First-principles data

Task: estimate the DFT (PBEsol) result for the (0001) face of W2Ta5 [R-3m] (6.5-Å-thick slab).
Answer: surface energy γ 3.56 J m⁻²

Task: estimate the PET-MAD-S 1.6 (machine-learned potential) result for ZnHf2C [Cmcm].
Answer: mean atomic volume 15.4 A^3/atom